Computed values

The recoil ejection of HfCl from the surface of initially bare amorphous HfO2, then modified (added HCl: 0.8 per nm²) (kick along the outward normal to the group HfCl as a whole, which has 5 Hf-O bonds to the surface and whose Hf lies 2.21 Å below the highest atom, 1.19 nm² cell at 0 K, one trajectory after a recoil of 25.37 eV, the departing fragment being the kicked atoms with any ligands that hung on them, less any that have broken away) was studied in r2SCAN molecular dynamics (remark: may be off, as the trajectory didn't conserve energy well; a learned potential made the glass), where its magnetic moment within the departing fragment's atomic spheres (at 244.3 fs) equals 0.00 μB, its magnetic moment within the departing fragment's atomic spheres (at 283.3 fs) equals 0.00 μB, its magnetic moment within the departing fragment's atomic spheres (at 322.3 fs) equals 0.00 μB and its magnetic moment within the departing fragment's atomic spheres (at 378.46 fs) equals 0.00 μB.
The recoil ejection of Si(OH)2 from the surface of α-quartz SiO₂(0001) with a geminal silanol density of 9.7 nm⁻² (kick along the outward normal to the group Si(OH)2 as a whole, which has 2 Si-O bonds to the surface and whose Si lies 1.00 Å below the highest atom, 1.44 nm² cell at 0 K, one trajectory after a recoil of 17.04 eV, the departing fragment being the kicked atoms with any ligands that hung on them, less any that have broken away) was studied in r2SCAN molecular dynamics (remark: may be off, as the trajectory didn't conserve energy well), where its magnetic moment within the departing fragment's atomic spheres (at 7.45 fs) equals 0.00 μB, its magnetic moment within the departing fragment's atomic spheres (at 16.48 fs) equals 0.00 μB, its magnetic moment within the departing fragment's atomic spheres (at 26.6 fs) equals 0.00 μB, its magnetic moment within the departing fragment's atomic spheres (at 42.45 fs) equals 0.00 μB, its magnetic moment within the departing fragment's atomic spheres (at 72.28 fs) equals 0.00 μB and its magnetic moment within the departing fragment's atomic spheres (at 119.58 fs) equals 0.00 μB.